Simulation summary

Zr2PdSb3 (P-4m2) by PBEsol+DMFT → max. long-lived d moment (PM state) 0.013 μB, maximum equal-time d-shell moment 0.752 μB, quasi-particle mass in units of the bare band mass 1.006
Heusler Co<sub>2</sub>TiGe by PBEsol+DMFT → max. long-lived d moment (PM state) 0.491 μB, maximum equal-time d-shell moment 1.435 μB, quasi-particle mass in units of the bare band mass 1.887
TiTa2V3N6 (P3m1) by PBEsol+DMFT → max. long-lived d moment (PM state) 0.210 μB, maximum equal-time d-shell moment 1.681 μB, quasi-particle mass in units of the bare band mass 1.224
Ni<sub>2</sub>SrSb<sub>2</sub> (P-3m1, no. 164) by PBEsol+DMFT → max. long-lived d moment (PM state) 0.060 μB, maximum equal-time d-shell moment 0.979 μB, quasi-particle mass in units of the bare band mass 1.254
InAgNi<sub>2</sub> (P4/mmm, no. 123) by PBEsol+DMFT → max. long-lived d moment (PM state) 0.082 μB, maximum equal-time d-shell moment 0.968 μB, quasi-particle mass in units of the bare band mass 1.457
Fe<sub>2</sub>Si (P-3m1, no. 164), +0.75% shear strain between [0001] and [11-20] by PBEsol+DMFT → max. long-lived d moment (PM state) 2.296 μB, maximum equal-time d-shell moment 2.569 μB
Ni<sub>4</sub>CaGeP<sub>2</sub> (P4/mmm, no. 123) by PBEsol+DMFT → max. long-lived d moment (PM state) 0.067 μB, maximum equal-time d-shell moment 0.977 μB, quasi-particle mass in units of the bare band mass 1.281
TiAl3-type Pd<sub>3</sub>V, +4.5% shear strain between [100] and [001] by PBEsol+DMFT → max. long-lived d moment (PM state) 1.085 μB, maximum equal-time d-shell moment 2.213 μB, quasi-particle mass in units of the bare band mass 1.843
NbWGeSi<sub>3</sub> (P4/mmm, no. 123) by PBEsol+DMFT → max. long-lived d moment (PM state) 0.129 μB, maximum equal-time d-shell moment 1.716 μB, quasi-particle mass in units of the bare band mass 1.043
MnTiBa<sub>2</sub>O<sub>6</sub> (Fm-3m, no. 225), on the lattice of Ba2ZrMnO6 by PBEsol+DMFT → max. long-lived d moment (PM state) 3.033 μB, maximum equal-time d-shell moment 3.234 μB
Heusler SnRu<sub>2</sub>Hf by PBEsol+DMFT → max. long-lived d moment (PM state) 0.000 μB, maximum equal-time d-shell moment 1.427 μB, quasi-particle mass in units of the bare band mass 1.148
AgPd<sub>2</sub>Sc<sub>3</sub> (P4/mmm, no. 123) by PBEsol+DMFT → max. long-lived d moment (PM state) 0.000 μB, maximum equal-time d-shell moment 0.741 μB, quasi-particle mass in units of the bare band mass 1.004
TiNi2Al3 (P-3m1) by PBEsol+DMFT → max. long-lived d moment (PM state) 0.151 μB, maximum equal-time d-shell moment 1.650 μB, quasi-particle mass in units of the bare band mass 1.189
D022 NbAl3 (I4/mmm) by PBEsol+DMFT → max. long-lived d moment (PM state) 0.070 μB, maximum equal-time d-shell moment 1.700 μB, quasi-particle mass in units of the bare band mass 1.085
Co<sub>2</sub>ZrP<sub>2</sub> (P-3m1, no. 164) by PBEsol+DMFT → max. long-lived d moment (PM state) 0.142 μB, maximum equal-time d-shell moment 1.384 μB, quasi-particle mass in units of the bare band mass 1.230
VSc<sub>3</sub>P<sub>4</sub> (P3m1, no. 156) by PBEsol+DMFT → max. long-lived d moment (PM state) 0.738 μB, maximum equal-time d-shell moment 2.033 μB, quasi-particle mass in units of the bare band mass 1.493
Ir<sub>3</sub>Ru (Pmmm, no. 47) by PBEsol+DMFT → max. long-lived d moment (PM state) 0.121 μB, maximum equal-time d-shell moment 1.570 μB, quasi-particle mass in units of the bare band mass 1.060
Fe<sub>2</sub>Sr<sub>2</sub>OS<sub>2</sub>Br<sub>2</sub> (I4/mmm, no. 139) by PBEsol+DMFT → max. long-lived d moment (PM state) 3.846 μB, maximum equal-time d-shell moment 3.868 μB
Mo<sub>2</sub>TaHf (P4/mmm, no. 123) by PBEsol+DMFT → max. long-lived d moment (PM state) 0.164 μB, maximum equal-time d-shell moment 1.760 μB, quasi-particle mass in units of the bare band mass 1.103
GaRuSc (P-62m, no. 189) by PBEsol+DMFT → max. long-lived d moment (PM state) 0.061 μB, maximum equal-time d-shell moment 1.480 μB, quasi-particle mass in units of the bare band mass 1.061
PbVO<sub>2</sub> (R-3m, no. 166), +2% uniaxial strain along [1-100] by PBEsol+DMFT → max. long-lived d moment (PM state) 1.949 μB, maximum equal-time d-shell moment 2.167 μB
MnYF<sub>6</sub> (Fm-3m, no. 225) by PBEsol+DMFT → max. long-lived d moment (PM state) 3.904 μB, maximum equal-time d-shell moment 3.948 μB
V<sub>2</sub>TaC<sub>2</sub> (R-3m, no. 166) by PBEsol+DMFT → max. long-lived d moment (PM state) 0.152 μB, maximum equal-time d-shell moment 1.778 μB, quasi-particle mass in units of the bare band mass 1.210
RhIr (R-3m, no. 166) by PBEsol+DMFT → max. long-lived d moment (PM state) 0.105 μB, maximum equal-time d-shell moment 1.294 μB, quasi-particle mass in units of the bare band mass 1.101
Ni<sub>2</sub>HfP<sub>2</sub> (P-3m1, no. 164) by PBEsol+DMFT → max. long-lived d moment (PM state) 0.083 μB, maximum equal-time d-shell moment 1.001 μB, quasi-particle mass in units of the bare band mass 1.218
V6PtMg (Pm-3) by PBEsol+DMFT → max. long-lived d moment (PM state) 0.351 μB, maximum equal-time d-shell moment 1.963 μB, quasi-particle mass in units of the bare band mass 1.375
Fe<sub>5</sub>V (P2/m, no. 10) by PBEsol+DMFT → max. long-lived d moment (PM state) 1.893 μB, maximum equal-time d-shell moment 2.380 μB
CuCo<sub>4</sub>Sc<sub>5</sub> (P4/mmm, no. 123) by PBEsol+DMFT → max. long-lived d moment (PM state) 0.222 μB, maximum equal-time d-shell moment 1.421 μB, quasi-particle mass in units of the bare band mass 1.296
MnCaS<sub>2</sub>O<sub>8</sub> (C2/m, no. 12), on the lattice of CaCoS2O8 by PBEsol+DMFT → max. long-lived d moment (PM state) 4.861 μB, maximum equal-time d-shell moment 4.875 μB
SnCo<sub>2</sub>Sc (Fm-3m, no. 225), +3% biaxial strain in the (001) plane, other dimensions held by PBEsol+DMFT → max. long-lived d moment (PM state) 0.556 μB, maximum equal-time d-shell moment 1.469 μB, quasi-particle mass in units of the bare band mass 2.233
NiSn2 (Fm-3m) by PBEsol+DMFT → max. long-lived d moment (PM state) 0.049 μB, maximum equal-time d-shell moment 0.954 μB, quasi-particle mass in units of the bare band mass 1.132
VCo2Zn (I4/mmm) by PBEsol+DMFT → max. long-lived d moment (PM state) 0.382 μB, maximum equal-time d-shell moment 1.862 μB, quasi-particle mass in units of the bare band mass 1.673